Simulation summary

## Zn2Al2O5 (space group P63/mmc), -1% biaxial strain in the (10-10) plane
SevenNet-l3i5 (machine-learned potential) results
volume per atom: 10 Å3/atom

## Li3In (space group #225)
PBE results
volume per atom: 18 Å3/atom